Calculated properties

The 119Sn Mössbauer parameters of monoclinic Mg5Sn6 [C2/m] was studied in r2SCAN, where its average Mössbauer isomer shift (IS) referenced to CaSnO3 or SnO2 equals 2.44 mm/s.